Simulation summary

crystal & symmetry & system & theory & remark & result \\
\hline
tantalum nitride TaN & #187 & iridium diffusion by exchange with a vacancy, on the N sublattice, in a pair with one N vacancy & PBEsol on r2SCAN geometries & not checked against measurements; activation energies built on it missed their lab check & E$_{m}$ in the (001) plane 3.71 eV; E$_{m}$ (3D), upper bound 4.37 eV; maximum saddle-point energy of the dopant-moving jumps, with the lowest dopant–vacancy pair as zero 3.71 eV \\
α-quartz SiO$_{2}$ & #154 & N$_{O}$–H$_{i}$, spin-polarized, total moment 1 μB at charge state -1 and 0 μB at charge state -2, not the lowest-energy structure but a metastable one at charge state -2 & HISS & one charge is never the lowest (negative U); the pair isn't bound at some charges; the carrier changes its orbital on the way; one vibration describes it poorly; from an extrapolated curve; such barriers missed their lab check, and real ones can be far lower & Marcus activation energy for electron capture by the defect in charge state -1 0.15 eV; E$_{b}$ (Marcus), hole capture, q = -2 0.93 eV \\
glassy AlN & - & reaction Al-N + CH3OH → Al-OCH3 + H-N of one molecule with one Al-N bond, at one 1.9 Å bond picked for a low transition state, with the attacked Al bonded to 4 N, and the leaving N to 5 Al at angles of 85°, 96°, 104° and 133° to the bond & PBE0-D3(BJ) on r2SCAN+rVV10 geometries & not checked against measurements; a learned potential made the glass; other bonds change too; the search is unsure in glasses with a metal & relative energy ΔE of the reactant complex (free gas + empty glass = 0) 2.32 eV \\
dissociation of adsorbed HCOOH into CHOH* and O* on Ru(0001) bearing 1.3 2,3-dimethyl-1,3-butadiene per nm² & - & 1.59 nm² cell, dmbd: 2,3-dimethylbutadiene & harmonic transition-state theory on RPBE//rev-vdW-DF2 & - & log₁₀ of the forward rate constant k$_{f}$ (s⁻¹) at 200 °C 2.4; log₁₀ of the forward rate constant k$_{f}$ (s⁻¹) at 300 °C 4.1; log₁₀ of the forward rate constant k$_{f}$ (s⁻¹) at 400 °C 5.3 \\